rhombohedral Al2B3P4Sb (R3m), on the lattice of Al2B3P4As
functional: r²SCAN
remark: without LO-TO splitting
top zone-centre optical mode: 802 cm⁻¹

Na2Pb2S3 (C2/m)
functional: PET-OMAD-S (machine-learned potential)
remark: without LO-TO splitting
top zone-centre optical mode: 247 cm⁻¹

LaAg2HgSi (I4mm)
functional: HSE
remark: without LO-TO splitting
top zone-centre optical mode: 276 cm⁻¹

cubic CuPd3 (Pm-3m)
functional: rev-vdW-DF2
remark: without LO-TO splitting
top zone-centre optical mode: 232 cm⁻¹

trigonal Mg2Na2Si2O7 (P-31m)
functional: PET-OMAD-S (machine-learned potential)
remark: without LO-TO splitting
top zone-centre optical mode: 1074 cm⁻¹

monoclinic SnCdCu2SSe3 (Cm), +3% uniaxial strain along [010], other dimensions held
functional: MACE-MPA-0 (machine-learned potential)
remark: without LO-TO splitting
top zone-centre optical mode: 275 cm⁻¹

monoclinic ordered Rb0.5K0.5SbS2 (C2), +0.8% biaxial strain in the (001) plane
functional: GGA-PBEsol
remark: without LO-TO splitting
top zone-centre optical mode: 328 cm⁻¹

NiAs-type MgTe (P63/mmc), -1.5% biaxial strain in the (11-20) plane
functional: r²SCAN
remark: without LO-TO splitting
top zone-centre optical mode: 316 cm⁻¹

orthorhombic Rb5H4Cl (Immm)
functional: SevenNet-0 (machine-learned potential)
remark: without LO-TO splitting
top zone-centre optical mode: 578 cm⁻¹

rhombohedral Bi2PS (R-3m)
functional: r²SCAN
remark: without LO-TO splitting
top zone-centre optical mode: 217 cm⁻¹

Pb2Sn4Se5Te (P3m1)
functional: MACE-MPA-0 (machine-learned potential)
remark: without LO-TO splitting
top zone-centre optical mode: 156 cm⁻¹

tetragonal ordered Si0.5Ge0.1Sn0.4 (I-4m2), at 4 GPa
functional: DFT-LDA
remark: without LO-TO splitting
top zone-centre optical mode: 392 cm⁻¹

tetragonal Ni6SiAs (P4/mmm)
functional: PET-OMat-S (machine-learned potential)
remark: without LO-TO splitting
top zone-centre optical mode: 310 cm⁻¹

rhombohedral AgMgI3 (R-3)
functional: GGA-PBEsol
remark: without LO-TO splitting
top zone-centre optical mode: 238 cm⁻¹

monoclinic AlIn3N3As (Cm)
functional: GGA-PBEsol
remark: without LO-TO splitting
top zone-centre optical mode: 635 cm⁻¹

trigonal Nb2SrBa3O9 (P-3m1), -4.5% biaxial strain in the (10-10) plane
functional: r²SCAN
remark: without LO-TO splitting
top zone-centre optical mode: 862 cm⁻¹

InGa3P3Sb (Pm)
functional: HSE
remark: without LO-TO splitting
top zone-centre optical mode: 350 cm⁻¹

cubic AlCoRuZr (F-43m)
functional: vdW-DF2
remark: without LO-TO splitting
top zone-centre optical mode: 258 cm⁻¹

In2AlGaB2P6 (P1)
functional: r²SCAN
remark: without LO-TO splitting
top zone-centre optical mode: 690 cm⁻¹

triclinic Ga3Tl3SeS2Te3 (P1), at 1 GPa
functional: r²SCAN+D3(BJ)
remark: without LO-TO splitting
top zone-centre optical mode: 338 cm⁻¹

VW4 (R-3m)
functional: PET-OMAD-S (machine-learned potential)
remark: without LO-TO splitting
top zone-centre optical mode: 267 cm⁻¹

Na2CdBr4 (Cmmm)
functional: r²SCAN
remark: without LO-TO splitting
top zone-centre optical mode: 191 cm⁻¹

MnAl (P4/mmm)
functional: BEEF-vdW
remark: without LO-TO splitting
top zone-centre optical mode: 341 cm⁻¹

orthorhombic Mo2TaN (Cmmm)
functional: SevenNet-l3i5 (machine-learned potential)
remark: without LO-TO splitting
top zone-centre optical mode: 569 cm⁻¹